DFT results

At the r²SCAN+rVV10//rev-vdW-DF2 level, the elementary step O₃* → O₂* + O* on Ru(0001) precovered with 1.3 cyclopentadienyl groups per nm² (lateral cell area: 1.59 nm²) (remark: the same calculation in rev-vdW-DF2 missed its lab check on clean surfaces' barriers; an adsorbed state may be short-lived; it may split as it lands; no saddle, as the path falls straight to the products; a reactant or product has no intact minimum; further bonds break past the saddle) shows a maximum energy along the proposed path relative to the separately adsorbed products of 3.37 eV.